First-principles data

Within DFT (LDA), FeMo$_{3}$Al$_{2}$ (P3m1) (remark: not the ground state; doubtful: it includes the strain energy of another functional's geometry) is found to have a mixing energy relative to Fe$_{2}$Al and Mo$_{2}$Al in the P$\bar{3}$m1 structure of 95.89 meV atom⁻¹.